DFT results

At the optPBE-vdW level, SrSbAsO6 (P312) shows an average volume per atom of 14.0 Å3/atom.